[DFT-r2SCAN] TiPtAl (space group P63/mmc): DOS within ~0.4 eV of EF = 0.680 states/eV per atom
[DFT-PBEsol] Li2IrSi3 (space group P63/mmc), neutral point defect Si_Li, 36-atom cell: DOS within ~0.4 eV of EF = 0.206 states/eV per atom
[DFT-r2SCAN] Ca3LaNi8 (space group R3m), neutral point defect V_Ni (site 2 of 4), 36-atom cell: DOS within ~0.4 eV of EF = 0.742 states/eV per atom
[r²SCAN+rVV10+SOC] LiLaGe2 (space group Pnma), neutral point defect V_Ge (4-fold site), 32-atom cell: DOS within ~0.4 eV of EF = 0.285 states/eV per atom
[DFT-r2SCAN] V3Mn4Ga (space group Pmmm), point defect Pb_Ga, 1 in 4 (remark: doubtful): DOS within ~0.4 eV of EF = 0.454 states/eV per atom, spin polarisation of the electronic states near the Fermi level = 14.28 %, net spin magnetisation per cell = 20.42 μB, largest single-site spin moment (m_max) = 3.290 μB
[DFT-PBEsol] La2PTe (space group R-3m): DOS within ~0.4 eV of EF = 0.418 states/eV per atom
[DFT-r2SCAN] IrAl3 (space group P63/mmc): DOS within ~0.4 eV of EF = 0.192 states/eV per atom
[r²SCAN+SOC] Au5AgGa2 (space group I4/mcm): DOS within ~0.4 eV of EF = 0.243 states/eV per atom
[DFT-r2SCAN] TaSn3S4Se4 (space group P2/m), neutral Se vacancy (next to 1 Sn and 2 Ta), 24-atom cell: DOS within ~0.4 eV of EF = 0.185 states/eV per atom
[MS0] Zr4Ta2C5 (space group C2/m): DOS within ~0.4 eV of EF = 0.272 states/eV per atom
[r²SCAN+D3(BJ)] Pd3AgZn (space group C2/m), neutral C interstitial, 30-atom cell: DOS within ~0.4 eV of EF = 0.351 states/eV per atom
[DFT-r2SCAN] MgLa2Zn (space group P4/mmm), Y substituting for La, 1 in 16: DOS within ~0.4 eV of EF = 0.897 states/eV per atom
[DFT-r2SCAN] MoCoGa (space group I4mm), neutral point defect Mo_Ga, 27-atom cell: DOS within ~0.4 eV of EF = 0.581 states/eV per atom, spin polarisation of the electronic states near the Fermi level = 5.61 %, largest single-site spin moment (m_max) = 1.176 μB
[DFT-HSE06] Mg3Y2Cu (space group R-3m), neutral point defect Mg_Cu, 24-atom cell: DOS within ~0.4 eV of EF = 0.686 states/eV per atom
[DFT-HSE06] D022 TaAl3, point defect Au_Al (site 1 of 2), 1 in 27: DOS within ~0.4 eV of EF = 0.194 states/eV per atom
[DFT-PBEsol] Hf4RhCu (space group P4/mmm): DOS within ~0.4 eV of EF = 0.699 states/eV per atom
[DFT-HSE06] ε-TiO, point defect Pt_Ti (6-fold site), 1 in 18: DOS within ~0.4 eV of EF = 0.152 states/eV per atom
[r²SCAN+rVV10+SOC] Ca2Cu8Al15Pb (space group C2): DOS within ~0.4 eV of EF = 0.234 states/eV per atom
[DFT (LDA)] TaNb2Rh3 (space group P4/mmm), neutral point defect O_i, 24-atom cell: DOS within ~0.4 eV of EF = 0.745 states/eV per atom
[DFT-r2SCAN] CoCuAl2 (space group Fm-3m), point defect Li_Cu, 1 in 8: DOS within ~0.4 eV of EF = 0.502 states/eV per atom
[DFT-r2SCAN] FeRuCo6Ni6 (space group Amm2): DOS within ~0.4 eV of EF = 0.868 states/eV per atom, spin polarisation of the electronic states near the Fermi level = -58.37 %, largest single-site spin moment (m_max) = 3.021 μB, excess enthalpy over a mechanical mixture of I4mm RuCo3Ni3 and I4mm FeCo3Ni3 = -7.216 meV/atom
[r²SCAN+D3(BJ)] YPdZnGe2 (space group I-4m2): DOS within ~0.4 eV of EF = 0.207 states/eV per atom
[DFT-HSE06] Zr2Ti3N5 (space group Immm): DOS within ~0.4 eV of EF = 0.341 states/eV per atom
[v2-sregTM] CoIn6 (space group P4/mmm), Pb substituting for In (site 2 of 3), 1 in 24: DOS within ~0.4 eV of EF = 0.631 states/eV per atom